We ran r2SCAN on rhombohedral Al₃Pt (space group R3̄m, rhombohedral) (lattice parameters set to NiAl₃ values) and found that its density of states within about 0.2 eV of the Fermi level is 0.284 states/eV per atom and its mean Fermi velocity is 7.977 10⁵ m/s.

When 2H-Ag (hexagonal close-packed starting structure) is calculated with PBE, the density of states within about 0.2 eV of the Fermi level is 0.293 states/eV per atom, the mean Fermi velocity is 13.12 10⁵ m/s and the energy relative to the fcc structure is 0.65 meV/atom.